Computed values

Task: estimate the HSE06 with spin–orbit coupling result for p-type carriers in cesium copper bromide CsCu2Br3 (Cmcm, #63).
Answer: thermopower S with 1e+18 carriers/cm³ at 600 K 664 μV K⁻¹, thermopower S with 1e+19 carriers/cm³ at 600 K 466 μV K⁻¹, thermopower S with 1e+20 carriers/cm³ at 600 K 273 μV K⁻¹ and thermopower S with 1e+21 carriers/cm³ at 600 K 100 μV K⁻¹

Q: What does HSE06 with spin–orbit coupling give for CB electrons in magnesium cadmium zinc telluride MgCdZn2Te4 (I-42m, #121)?
A: The thermopower S with 1e+18 carriers/cm³ at 600 K is -333 μV K⁻¹, the thermopower S with 1e+19 carriers/cm³ at 600 K is -155 μV K⁻¹ and the thermopower S with 1e+20 carriers/cm³ at 600 K is -79 μV K⁻¹.

Q: What does HSE06 with spin–orbit coupling give for holes in Y3Si6N11 (P4bm)?
A: The thermopower S with 1e+18 carriers/cm³ at 600 K is 654 μV K⁻¹, the thermopower S with 1e+19 carriers/cm³ at 600 K is 456 μV K⁻¹, the thermopower S with 1e+20 carriers/cm³ at 600 K is 261 μV K⁻¹ and the thermopower S with 1e+21 carriers/cm³ at 600 K is 84 μV K⁻¹.

Q: What does HSE06 with spin–orbit coupling give for p-type carriers in chalcopyrite BeGeN2?
A: The thermopower S with 1e+18 carriers/cm³ at 600 K is 709 μV K⁻¹, the thermopower S with 1e+19 carriers/cm³ at 600 K is 511 μV K⁻¹, the thermopower S with 1e+20 carriers/cm³ at 600 K is 316 μV K⁻¹ and the thermopower S with 1e+21 carriers/cm³ at 600 K is 140 μV K⁻¹.